When SSeSnZn in Cm, No. 8 is calculated with GGA-PBEsol, the E_f is -0.4 eV/atom.

We ran PET-OMat-S+D3(BJ) (machine-learned potential) on BiGaTe3 in Cmc21 and found that its E_f is -0.2 eV/atom.

We ran LDA on C2SiTi2W in P3m1, No. 156 (remark: doubtful: it includes the strain energy of another functional's geometry) and found that its E_f is -0.6 eV/atom.

We ran r²SCAN on BiSc2Se in R-3m, No. 166 and found that its E_f is -1.3 eV/atom.

We ran GGA-PBEsol on ordered GaP0.125As0.75Sb0.125 in R3m, No. 160 and found that its E_f is -0.3 eV/atom.

When ordered TiNb0.5Ta1.5N3 in R3, No. 146 is calculated with GGA-PBEsol, the E_f is -1.3 eV/atom.

We ran r²SCAN on Si2VZr2 in P4/mbm, No. 127 and found that its E_f is -0.8 eV/atom.

When As3CdGeIn2Sb in Cm, No. 8 is calculated with r2SCAN+D3(BJ) (remark: doubtful: it includes the strain energy of another functional's geometry), the E_f is -0.2 eV/atom.

We ran HSE on Bi4La3Y in Cmmm, No. 65 and found that its E_f is -1.3 eV/atom.

We ran LDA on RuBiSe in P21/c (remark: doubtful: it includes the strain energy of another functional's geometry) and found that its E_f is -0.3 eV/atom.

When C2SnTi3 MAX phase is calculated with GGA-PBEsol, the E_f is -0.9 eV/atom.

When BaO3Pd in C2/m, No. 12 is calculated with r²SCAN, the E_f is -1.7 eV/atom.

When Al3Co2Ir in P4/mmm, No. 123 is calculated with GGA-PBEsol, the E_f is -0.7 eV/atom.

When GaAl2P2N in Imm2 is calculated with r²SCAN, the E_f is -0.6 eV/atom.

We ran WC on ordered Sc2Hf0.5Ti0.5In3 in I4/mmm, No. 139 (remark: doubtful: it includes the strain energy of another functional's geometry) and found that its E_f is -0.4 eV/atom.

When Au4BiIn2Sb2Sn3 in I-42m, No. 121 is calculated with MACE-MPA-0 (machine-learned potential), the E_f is -0.1 eV/atom.